Calculated properties

Crystal & Space group & Theory & Remark & Enthalpy of mixing ΔH$_{mix}$ from the P4/mmm end members Ca$_2$LaAlO and Ca$_2$LaInO [meV atom⁻¹] \\
\hline
tetragonal AlCa$_4$InLa$_2$O$_2$ & I4/mmm & DFT-HSE06 & doubtful: the cell and its end members may not have kept one structure & 1.077 \\